DFT (LDA) predicts that HfZrTi2O8 (C222) (remark: doubtful: the cell and its end members may not have kept one structure) has an energy of mixing ΔE_mix (reference states: ZrTiO4 and HfTiO4, both in space group I-4m2) of 0.636 meV atom⁻¹.